First-principles data

According to HSE06 hybrid DFT, Ni2ZrSr [P4/mmm, #123] has a near-Fermi-level density of states (DOS, window half-width ≈ 0.2 eV) of 0.523 states/eV per atom, a ⟨v_F⟩ of 4.378 10⁵ m/s, a G_H of 34.48 GPa, a Hill-averaged Young's modulus of 89.18 GPa, a c11 of 149.4 GPa and a c12 of 44.20 GPa.

According to HSE06 hybrid DFT, Ni2CuAl3 [Cmmm] has a near-Fermi-level density of states (DOS, window half-width ≈ 0.2 eV) of 0.209 states/eV per atom, a G_H of 75.71 GPa, a Hill-averaged Young's modulus of 195.2 GPa, a Voigt-Reuss-Hill Poisson ratio ν_VRH of 0.289, a polycrystalline longitudinal sound velocity of 6.549 km s⁻¹ and a polycrystalline shear wave velocity of 3.568 km s⁻¹.

At the r2SCAN meta-GGA level, TiZr2Sb [P4/mmm, #123] shows a near-Fermi-level density of states (DOS, window half-width ≈ 0.2 eV) of 0.995 states/eV per atom, a ⟨v_F⟩ of 3.398 10⁵ m/s, a direction-averaged ω_p of 4.325 eV, an ω_p (basal plane) of 4.332 eV, an ω_p ∥ c of 4.313 eV and an orientation-averaged ρλ product of 11.39 10⁻¹⁶ Ω m².

According to DFT (PBEsol), VHfN2 [Pmmn, #59] (in the unit cell of HfTiN2) has a near-Fermi-level density of states (DOS, window half-width ≈ 0.2 eV) of 0.642 states/eV per atom.

According to DFT (PBEsol), Al2AgCuCo4 [Cmmm, #65] (+4.5% (001) biaxial strain, out-of-plane dimension fixed) has a near-Fermi-level density of states (DOS, window half-width ≈ 0.2 eV) of 1.273 states/eV per atom, a degree of spin polarisation around E_F of -75.26 %, a maximum site-projected spin moment of 1.224 Bohr magnetons, a total energy per atom referenced to zero strain of 49.08 meV per atom and a direction-averaged in-plane stress σ_ip (positive for tension) of 13.07 GPa.

According to AM05, Ga2ZrLuLa [I-4m2, #119] (P = 4 GPa) has a near-Fermi-level density of states (DOS, window half-width ≈ 0.2 eV) of 0.980 states/eV per atom.

At the HSE12s level, Pd7Ag [Fm-3m] (remark: doubtful) shows a near-Fermi-level density of states (DOS, window half-width ≈ 0.2 eV) of 1.322 states/eV per atom.

At the DFT (PBEsol) level, Ni2LaAs2 [P-3m1, #164] shows a near-Fermi-level density of states (DOS, window half-width ≈ 0.2 eV) of 0.678 states/eV per atom, a direction-averaged ω_p of 4.095 eV, an ω_p (basal plane) of 4.096 eV, an ω_p ∥ c of 4.093 eV, an orientation-averaged ρλ product of 13.54 10⁻¹⁶ Ω m² and an ab-plane ρ × λ of 13.11 10⁻¹⁶ Ω m².